- near-interfacial O_i defect in an a-ZrO2/a-Al2O3 stack, 2.7 Å from interface 1 in a-ZrO2, coordinated by 1 Al and 1 O in the +2 charge state and by 3 Al in the -2 charge state: DFT-HSE06 (remark: one site in one model; the defect moves or rebonds away from this site) net spin moment (charge state 0) 0.00 μB, length of the O atom's shortest bond, to Zr (charge state 0) 2.075 Å, intrinsic atomic orbital (IAO) charge of the O atom (charge state 0) -0.79 e